Calculated properties

An O atom (bonded to 1 In and 2 Zn; 3.83 Å from the defect) at interstitial H (charge -1; as a hydroxyl; nearest metals In at 2.5 Å, Zn at 2.6 Å, In at 2.6 Å, Ga at 2.8 Å and Zn at 2.8 Å) in amorphous phase of InGaZnO4 (3 K/ps quench) was studied in r2SCAN meta-GGA (remark: not checked against measurements; a learned potential made the glass; it may ionize in a larger cell; metals trap two of the electrons, and in HSE06 such forms are almost never as stable as charge +1; without the cell's charged background, about 0.2 eV higher per unit of positive charge; with the core hole its sign may differ), where its O 1s binding energy shift without final-state effects, relative to the O average in the defect-free film equals -0.29 eV and its initial-state O 1s core-level binding energy shift relative to the same atom in the defect-free structure equals -0.03 eV.